Simulation summary

a bilayer of GaSe-type Ga2SSe (S-Ga-Ga-Se from the bottom) on ZrS2 in AbC AbbA stacking, sites lettered from the bottom, anions in capitals, strained to a common lattice
functional: LDA
remark: not checked against measurements
VBM relative to the vacuum level above: -5.916 eV
E_C − E_vac,top: -5.309 eV

single-layer NbOI₂ with the NbOI₂ structure, +4% along the metal-oxygen chain axis, halogen-bridged axis held at its value, relaxed from the polar configuration
functional: LDA
remark: not checked against measurements
VBM relative to the vacuum level above: -5.426 eV
E_C − E_vac,top: -4.447 eV

bilayer of H-WSeTe (Se-W-Te from the bottom) on H-WSeTe (Te-W-Se from the bottom) in AbA CbC stacking, stacking sequence read from the bottom up, capital letters denote anions
functional: rev-vdW-DF2 with spin-orbit coupling
remark: not checked against measurements
VBM at Γ relative to the vacuum level above: -4.293 eV
share of the VBM partial charge density in layer 1 from the bottom: 50 %
share of the VBM partial charge density in layer 2 from the bottom: 50 %
conduction band minimum at 0.58 of the way along Γ–K relative to the top vacuum level: -3.532 eV
share of the CBM partial charge density in layer 1 from the bottom: 50 %
share of the CBM partial charge density in layer 2 from the bottom: 50 %

a bilayer of HfSSe (S-Hf-Se from the bottom) on SnS2 in AbC BaC stacking, sites lettered from the bottom, anions in capitals, strained to a common lattice
functional: rev-vdW-DF2 with spin-orbit coupling
remark: not checked against measurements
VBM at Γ relative to the vacuum level above: -5.781 eV
share of the VBM partial charge density in layer 1 from the bottom: 0.00 %
share of the VBM partial charge density in layer 2 from the bottom: 100 %
E_CBM(M) − E_vac (top side): -5.449 eV
share of the CBM partial charge density in layer 1 from the bottom: 98 %
share of the CBM partial charge density in layer 2 from the bottom: 2 %

AP-stacked heterobilayer of GaSe-structured AlS over HfS₂ with the AbC BaaB stacking sequence, stacking written from the bottom layer up, anion sites capitalized, lattice mismatch fully accommodated by strain
functional: optB86b-vdW
remark: not checked against measurements
VBM relative to the vacuum level above: -6.285 eV
E_C − E_vac,top: -5.340 eV

bilayer of GaSe-type Ga2SSe (Se-Ga-Ga-S from the bottom) on GaS in AbbA BccB stacking, stacking written from the bottom layer up, anion sites capitalized, lattice mismatch fully accommodated by strain
functional: LDA
remark: not checked against measurements
VBM relative to the vacuum level above: -6.111 eV
E_C − E_vac,top: -4.305 eV

bilayer of SnSSe (S-Sn-Se from the bottom) on SnSSe (Se-Sn-S from the bottom) in AcB CaB stacking, stacking sequence read from the bottom up, capital letters denote anions
functional: HSE06 on r²SCAN+rVV10 geometries
remark: not checked against measurements
VBM at Γ relative to the vacuum level above: -6.587 eV
share of the VBM partial charge density in layer 1 from the bottom: 5 %
share of the VBM partial charge density in layer 2 from the bottom: 95 %
E_CBM(M) − E_vac (top side): -4.972 eV
share of the CBM partial charge density in layer 1 from the bottom: 62 %
share of the CBM partial charge density in layer 2 from the bottom: 38 %

an α-In2Se3-type monolayer of In2O3, relaxed from a polar start, fourfold metal below and sixfold above
functional: r²SCAN+rVV10
remark: not checked against measurements; the polar form has no barrier to reversal; another form is lower than the polar one
E_v(K) vs. top-surface vacuum level: -8.296 eV
energy of the conduction band bottom at the zone centre with the top-side vacuum level set to zero: -7.655 eV

vdW heterojunction of 1L CdCl₂ on 1L HfSe₂ with antiparallel AbC-BaC stacking order, stacking written from the bottom layer up, anion sites capitalized, lattice mismatch fully accommodated by strain
functional: LDA
remark: not checked against measurements
VBM relative to the vacuum level above: -5.588 eV
E_C − E_vac,top: -5.218 eV

an α-In2Se3-type monolayer of In2SSe2 (Se-In-S-In-Se from the bottom), relaxed from a polar start, fourfold metal below and sixfold above
functional: PBEsol with spin-orbit coupling
remark: not checked against measurements
VBM at Γ relative to the vacuum level above: -6.258 eV
energy of the conduction band bottom at the zone centre with the top-side vacuum level set to zero: -5.508 eV

bilayer of one H-MoTe₂ layer on one polar CuBiP₂S₆ layer, √3×√3 on 1×1 cells, rotated by 30°, the polar layer strained to fit, the polar layer's dipole towards H-MoTe2, which lies on its side with the Cu
functional: optB86b-vdW
remark: not checked against measurements
VBM relative to the vacuum level above: -5.045 eV
E_C − E_vac,top: -3.885 eV